Task: estimate the r2SCAN and r2SCAN+rVV10 result for monoclinic Ag$_{2}$Ga$_{2}$Te$_{3}$Se (#5) (remark: signs depend on the cell's orientation).
Answer: r$_{32}$^el -4.79 pm/V, r$_{43}$^el -4.83 pm/V, r$_{12}$^el 4.12 pm/V, r$_{63}$^el -3.91 pm/V, r$_{61}$^el 4.16 pm/V and r$_{52}$^el -3.90 pm/V

Task: estimate the DFT-r2SCAN result for tetragonal NH$_{4}$AgWS$_{4}$ (#82).
Answer: ordinary refractive index 2.153 and n$_{c}$ 2.414

Q: What does DFT-r2SCAN give for rhombohedral Y$_{2}$CS (#166)?
A: The rms displacement of Y along c at 298 K is 0.064 Å, the rms displacement of Y perpendicular to c at 298 K is 0.067 Å, the rms displacement of C along c at 298 K is 0.077 Å, the rms displacement of C perpendicular to c at 298 K is 0.078 Å, the rms displacement of S along c at 298 K is 0.069 Å and the rms displacement of S perpendicular to c at 298 K is 0.073 Å.

Q: What does r2SCAN and r2SCAN+rVV10 give for rhombohedral Cd$_{4}$ZnSe$_{5}$ (#160)?
A: The ε$_{inf}$ is 6.55, the vibrational part of the static dielectric constant is 3.40, the refractive index is 2.56, the birefringence is 0.009, the optical reflectivity at photon energies below E$_{g}$ is 0.192 and the α$_{el}$ is 42.1 Å³ per formula unit.